Computed values

Within r2SCAN+rVV10, Ba3MnNpS6 (R-3c) is found to have a m_e* (DOS) of 12 m_0, a conduction-band effective DOS at room temperature of 1e+21 cm^-3, an energy difference from the first conduction band to the next with the same spin of 0.00 eV, a hole effective mass of 2.8 m_0, a hole density-of-states effective mass of 5.0 m_0 and a VB effective density of states at room temperature of 2.8e+20 cm^-3.
Within r²SCAN, GaO8RbSi3 (No. 2) is found to have a m_e* (DOS) of 0.49 m_0, a conduction-band effective DOS at room temperature of 8.7e+18 cm^-3, a splitting between the lowest and second-lowest conduction bands of 2.40 eV, a hole effective mass of 9.1 m_0, a hole density-of-states effective mass of 11 m_0 and a VB effective density of states at room temperature of 9.5e+20 cm^-3.
Within r²SCAN, Rb4KNp3O12 (Im-3m) is found to have a m_e* (DOS) of 25 m_0, a conduction-band effective DOS at room temperature of 3.1e+21 cm^-3, an energy difference from the first conduction band to the next with the same spin of 0.45 eV, a hole density-of-states effective mass of 27 m_0, a VB effective density of states at room temperature of 3.4e+21 cm^-3 and an E(VB) − E(VB−1) in the spin channel of the valence-band maximum of 0.60 eV.
O4SbSc (No. 109) was studied in r²SCAN, where its m_e* (DOS) equals 0.37 m_0, its conduction-band effective DOS at room temperature equals 5.7e+18 cm^-3, its splitting between the lowest and second-lowest conduction bands equals 1.73 eV, its hole effective mass equals 1.9 m_0, its hole density-of-states effective mass equals 1.8 m_0 and its VB effective density of states at room temperature equals 6.3e+19 cm^-3.
BaAg2RuF8 (P2/m) was studied in r²SCAN, where its m_e* (DOS) equals 20 m_0, its conduction-band effective DOS at room temperature equals 2.2e+21 cm^-3, its energy difference from the first conduction band to the next with the same spin equals 0.05 eV, its hole effective mass equals 46 m_0, its hole density-of-states effective mass equals 18 m_0 and its VB effective density of states at room temperature equals 1.9e+21 cm^-3.
Within r²SCAN, Cu2F8LiLu (No. 97) is found to have a m_e* (DOS) of 43 m_0, a conduction-band effective DOS at room temperature of 7.1e+21 cm^-3, an energy difference from the first conduction band to the next with the same spin of 0.00 eV, a hole effective mass of 26 m_0, a hole density-of-states effective mass of 15 m_0 and a VB effective density of states at room temperature of 1.5e+21 cm^-3.
Within r²SCAN, Li4RuSiO6 (C2) is found to have a m_e* (DOS) of 5.8 m_0, a conduction-band effective DOS at room temperature of 3.5e+20 cm^-3, an energy difference from the first conduction band to the next with the same spin of 0.10 eV, an exchange splitting between the conduction band minima of the two spin channels of 2.25 eV, a hole effective mass of 4.2 m_0 and a hole density-of-states effective mass of 3.7 m_0.
Within r²SCAN, CuKNd2S4 (No. 63) is found to have a m_e* (DOS) of 0.88 m_0, a conduction-band effective DOS at room temperature of 2.1e+19 cm^-3, a splitting between the lowest and second-lowest conduction bands of 0.00 eV, a hole effective mass of 1.3 m_0, a hole density-of-states effective mass of 1.6 m_0 and a VB effective density of states at room temperature of 5e+19 cm^-3.
CrO8VY2 (No. 22) was studied in r2SCAN+U, where its m_e* (DOS) equals 1.9 m_0, its conduction-band effective DOS at room temperature equals 6.3e+19 cm^-3, its energy difference from the first conduction band to the next with the same spin equals 1.36 eV, its exchange splitting between the conduction band minima of the two spin channels equals 0.69 eV, its hole effective mass equals 5.9 m_0 and its hole density-of-states effective mass equals 5.6 m_0.
BeCaO4Si (No. 8) was studied in r²SCAN, where its m_e* (DOS) equals 0.55 m_0, its conduction-band effective DOS at room temperature equals 1e+19 cm^-3, its splitting between the lowest and second-lowest conduction bands equals 2.08 eV, its hole effective mass equals 1.9 m_0, its hole density-of-states effective mass equals 2.3 m_0 and its VB effective density of states at room temperature equals 8.6e+19 cm^-3.
Within r²SCAN, CaLa2N6Ta2 (No. 139) is found to have a m_e* (DOS) of 0.59 m_0, a conduction-band effective DOS at room temperature of 1.1e+19 cm^-3, a splitting between the lowest and second-lowest conduction bands of 0.09 eV, a hole effective mass of 0.82 m_0, a hole density-of-states effective mass of 1.8 m_0 and a VB effective density of states at room temperature of 5.9e+19 cm^-3.
MgO6TeW (No. 146) was studied in r2SCAN+rVV10, where its m_e* (DOS) equals 0.91 m_0, its conduction-band effective DOS at room temperature equals 2.2e+19 cm^-3, its splitting between the lowest and second-lowest conduction bands equals 0.58 eV, its hole effective mass equals 3.6 m_0, its hole density-of-states effective mass equals 10 m_0 and its VB effective density of states at room temperature equals 8.1e+20 cm^-3.
Ba4LaO12Ru3 (No. 8) was studied in r²SCAN, where its m_e* (DOS) equals 8.5 m_0, its conduction-band effective DOS at room temperature equals 6.3e+20 cm^-3, its energy difference from the first conduction band to the next with the same spin equals 0.01 eV, its hole effective mass equals 26 m_0, its hole density-of-states effective mass equals 10 m_0 and its VB effective density of states at room temperature equals 8.5e+20 cm^-3.
O16Ti3V5 (No. 8) was studied in r2SCAN+U, where its m_e* (DOS) equals 6.6 m_0, its conduction-band effective DOS at room temperature equals 4.3e+20 cm^-3, its energy difference from the first conduction band to the next with the same spin equals 0.10 eV, its exchange splitting between the conduction band minima of the two spin channels equals 0.71 eV, its hole effective mass equals 7.8 m_0 and its hole density-of-states effective mass equals 9.7 m_0.
Cs4DyPr3S8 (No. 166) was studied in r2SCAN+rVV10, where its m_e* (DOS) equals 0.89 m_0, its conduction-band effective DOS at room temperature equals 2.1e+19 cm^-3, its splitting between the lowest and second-lowest conduction bands equals 0.01 eV, its hole effective mass equals 1.0 m_0, its hole density-of-states effective mass equals 2.0 m_0 and its VB effective density of states at room temperature equals 7e+19 cm^-3.
Within r2SCAN+rVV10, Re2O4Cl5 (P-1) is found to have a m_e* (DOS) of 19 m_0, a conduction-band effective DOS at room temperature of 2.1e+21 cm^-3, an energy difference from the first conduction band to the next with the same spin of 0.02 eV, a hole effective mass of 49 m_0, a hole density-of-states effective mass of 18 m_0 and a VB effective density of states at room temperature of 1.9e+21 cm^-3.